Calculated properties

MgV4O9 in P4/n, No. 85 by r2SCAN+U -> net magnetization 0.00 μB/atom
CuMgInTe3 in C2221, No. 20 by r2SCAN+rVV10 -> net magnetization 0.00 μB/atom
ordered Cd0.2Zn0.8Se in I-4, No. 82 by HSEsol -> net magnetization 0.00 μB/atom
InSb2Te in P-3m1 by DFT-LDA -> net magnetization 0.00 μB/atom